rhombohedral intermetallic Ta2Cr3Fe (R-3m) | r2SCAN meta-GGA | electronic DOS in a window of about ±0.4 eV centered on the Fermi energy 0.768 states/eV per atom | spin polarization around the Fermi energy 27.25 % | maximum atom-resolved spin moment 2.372 μ_B
rhombohedral intermetallic YRh4Ga2Al (R-3m) | BEEF-vdW | electronic DOS in a window of about ±0.4 eV centered on the Fermi energy 0.296 states/eV per atom
tetragonal intermetallic Sr8Pd5Au (I-4), Ba(Sr) (next to 1 Au and 2 Pd), substituted fraction x = 1/16 | HSE06 hybrid DFT | electronic DOS in a window of about ±0.4 eV centered on the Fermi energy 0.423 states/eV per atom
corundum-type V2O3 (R-3c), C(O), substituted fraction x = 1/24 | r²SCAN+rVV10 | electronic DOS in a window of about ±0.4 eV centered on the Fermi energy 0.450 states/eV per atom | spin polarization around the Fermi energy 97.45 % | total spin magnetic moment of the cell 30 μ_B | maximum atom-resolved spin moment 1.658 μ_B
cubic intermetallic Ti3In (Fm-3m) | r²SCAN+D3(BJ) | electronic DOS in a window of about ±0.4 eV centered on the Fermi energy 0.871 states/eV per atom | spin polarization around the Fermi energy -22.03 % | maximum atom-resolved spin moment 1.601 μ_B
tetragonal intermetallic NbAuAl (I4mm), neutral v(Al), calculated in a cell of 27 atoms | HSE06 hybrid DFT | electronic DOS in a window of about ±0.4 eV centered on the Fermi energy 0.365 states/eV per atom
CaLa2Pd2 (P4/mbm), neutral Ca vacancy, 30-atom cell | GGA-PBEsol | electronic DOS in a window of about ±0.4 eV centered on the Fermi energy 0.839 states/eV per atom
Ti2MoAl2 (P-1) | WC | electronic DOS in a window of about ±0.4 eV centered on the Fermi energy 0.736 states/eV per atom
monoclinic intermetallic Sr2IrGa2 (C2/m), neutral Ga(i), calculated in a cell of 30 atoms | r²SCAN+SOC | electronic DOS in a window of about ±0.4 eV centered on the Fermi energy 0.604 states/eV per atom
trigonal intermetallic CaMg8Y3 (P3m1) | TASK | electronic DOS in a window of about ±0.4 eV centered on the Fermi energy 0.655 states/eV per atom
tetragonal zirconium niobium carbide Zr4NbC5 (I4/mmm), Hf(Nb), substituted fraction x = 1/5 | r²SCAN+D3(BJ) | electronic DOS in a window of about ±0.4 eV centered on the Fermi energy 0.187 states/eV per atom
tetragonal intermetallic MgIn12Sn3 (P4/mmm), neutral v(Sn) (site 1 of 2), calculated in a cell of 32 atoms | HSE06 hybrid DFT | electronic DOS in a window of about ±0.4 eV centered on the Fermi energy 0.396 states/eV per atom